Calculations on a complex of S at a substitutional site and an interstitial Cl atom in diamond cubic Si (global-minimum configuration found for each charge state) with HSE06 (remark: it may have changed its form) yield a change in formation energy at -2% biaxial strain in the (001) plane in the most favourable orientation (charge +1, Fermi level at the valence band top) of 311 meV.